First-principles data

We ran r2SCAN on orthorhombic La3LuCo4Sn2 [Amm2] (remark: doubtful: it relaxed to a cell whose proportions differ from the given one's by over 8%) and found that its density of states within about 0.2 eV of the Fermi energy is 0.661 states/eV per atom, its spin polarisation in the vicinity of the Fermi level is -29.51 % and its largest local spin magnetic moment μ_spin is 1.444 μB.